First-principles data

According to r2SCAN+rVV10, Cs3BrCl2 (space group P-3m1) has a distance to the next valence band of 0.00 eV.

At the r2SCAN+rVV10 level, NaTl2PSe4 (space group I-42m) shows an energy above hull of 17 meV/atom, a cohesive energy of 3.08 eV/atom, a density of 5.91 g/cm³ and a formation energy with spin-orbit coupling of -0.516 eV/atom.

At the r2SCAN+rVV10 level, Ra2CdO2Cl2 (space group C2/m) shows a formation energy of -2.4 eV/atom.

At the r2SCAN+rVV10 level, alumohydrocalcite (CaAl2(CO3)2(OH)4·4H2O) shows a shear modulus of 24.6 GPa, a Young's modulus of 64.4 GPa, a Poisson ratio of 0.31, a density of 2.32 g/cm³, a hydrostatic bulk modulus of 48.9 GPa and a universal anisotropy index of 3.0.

At the r2SCAN shifted to the HSE06 gap level, Tl3YAs2O6 (space group P-3m1) shows a refractive index at long wavelengths of 2.17, an electronic permittivity of 4.71, a refractive index at 589 nm of 2.26, a birefringence at long wavelengths of 0.019, a birefringence at 589 nm of 0.041 and a Abbe number of 17.

At the hybrid DFT (HSE06) level, C14H9CuN6S (space group P-1) shows a calculated band gap of 1.6 eV.

At the DFT (r2SCAN) level, Ca2Rh2Ga3Sn (space group Cm) shows a field gradient Vzz (Sn) of 12.6 ×10²¹ V/m² and a field gradient's asymmetry (Sn) of 0.00.

According to DFT (r2SCAN), CaCu2Al4 (space group Pnma) has an electrons per atom (filled shells, Cu 3d) of 9.7, a band centre from the Fermi level (filled shells, Cu 3d) of -4.01 eV, an electrons per atom (filled shells, Al 3p) of 2.5 and a band centre from the Fermi level (filled shells, Al 3p) of -3.47 eV.